gas-phase reaction IrI3 → IrI2 + I; r2SCAN+rVV10//PBE0-D3(BJ) (remark: not checked against measurements; a ground state's spin is unsure; spin-orbit coupling is treated only roughly); ΔH$_{rxn}$ at 298 K: 185.4 kJ/mol